First-principles data

Crystal, Space group, Case, Functional, Result
rhombohedral CaAg4Sb2, R-3m, -, optB88-vdW, lowest optical phonon at the zone centre (negative if imaginary) 44.40 cm⁻¹
trigonal Pd2CuSn2, P-3m1, with the lattice vectors of Pd2AgSn2, WC, lowest optical phonon at the zone centre (negative if imaginary) 64.21 cm⁻¹
tetragonal FeRh3Al2, P4/mmm, -, optPBE-vdW, lowest optical phonon at the zone centre (negative if imaginary) 107.9 cm⁻¹
cubic PdCu4Sb, F-43m, +1.12% [001]/[110] shear strain, PET-OMAD-S (machine-learned potential), lowest optical phonon at the zone centre (negative if imaginary) 12.12 cm⁻¹
orthorhombic CaZn3S4, Amm2, -, GGA-PBEsol, lowest optical phonon at the zone centre (negative if imaginary) 39.74 cm⁻¹; mean electronic relative permittivity 5.671; long-wavelength refractive index (mean over directions) 2.381
CuPt4, I4/m, +1.6% biaxial strain in the (001) plane, HSE, lowest optical phonon at the zone centre (negative if imaginary) 104.4 cm⁻¹
AuIn, Pnma, -, GGA-PBEsol, lowest optical phonon at the zone centre (negative if imaginary) 41.36 cm⁻¹
tetragonal Y2BiO2, I4/mmm, +2.4% (100) biaxial strain, SevenNet-l3i5 (machine-learned potential), lowest optical phonon at the zone centre (negative if imaginary) 51.91 cm⁻¹
Ba2In6BiSb, Amm2, -, r²SCAN, lowest optical phonon at the zone centre (negative if imaginary) 18.79 cm⁻¹
tetragonal Au5Ag, P4/mmm, with the lattice vectors of Au5Cu, r²SCAN, lowest optical phonon at the zone centre (negative if imaginary) 45.71 cm⁻¹
cubic palladium monogermanide (PdGe), P2_13, -, optB88-vdW, lowest optical phonon at the zone centre (negative if imaginary) 58.93 cm⁻¹
trigonal Sc3Zn2Ga, P-3m1, -1.6% (0001) biaxial strain, PET-OMat-S (machine-learned potential), lowest optical phonon at the zone centre (negative if imaginary) 100.8 cm⁻¹